Calculated properties

| Compound | Functional | Reaction energy ΔE$_{RPA}$ for decomposition releasing As(s) [eV per As atom] |
|---|---|---|
| löllingite (FeAs$_2$) | the RPA on a reaction (on r²SCAN's orbitals) | 0.53 |